KMgSb (P4/nmm), -4.5% biaxial strain in the (110) plane, other dimensions held by PBE => hole mass (harmonic mean over directions) 0.501 m_e, energy relative to the unstrained cell 26.04 meV/atom, mean in-plane stress, positive in tension -3.217 GPa
titanium orthosilicate (Cmmm) by PBEsol => hole mass (harmonic mean over directions) 1.788 m_e
moganite (silica) (C2/c), -1% [001] uniaxial strain by PBEsol => hole mass (harmonic mean over directions) 3.002 m_e, energy relative to the unstrained cell 0.437 meV/atom, uniaxial stress, positive in tension -0.607 GPa
BaMgTe2O7 (Ama2), +1.5% uniaxial strain along [100] by PBEsol (remark: doubtful) => hole mass (harmonic mean over directions) 1.864 m_e